According to B3LYP-D4/C-PCM with no outer waters, [Ga(C2H7NO)(H2O)4]³⁺ dissolved in water (octahedral, singlet, ligand bound by 1 alcohol OH and 1 amine N, protonated at coordinated alcohol O; ligand, in any protonation state: ethanolamine) has a Ga–N coordination bond length for the ligand's amine group of 2.022 Å, a bond length from Ga to the ligand's alcohol OH of 2.026 Å, a shortest Ga–OH2 bond length of 2.001 Å and a longest Ga–OH2 bond length of 2.025 Å.